Computed values

When AcAg2BS4 (space group I222, orthorhombic) (-1.2% uniaxial strain along [100]) is calculated with r²SCAN, the theoretical smallest direct gap is 0.991 eV.
We ran GGA-PBEsol on Rb2PtSe2 (space group Immm, orthorhombic) and found that its theoretical smallest direct gap is 1.567 eV.
When Mg2HgZn3O6 (space group P3m1) is calculated with HSE, the theoretical smallest direct gap is 1.221 eV and the directional harmonic mean hole mass ⟨1/mh*⟩⁻¹ is 1.150 m_e.
We ran LAK on AgBiSCl2 (space group Cmcm) and found that its theoretical smallest direct gap is 1.571 eV.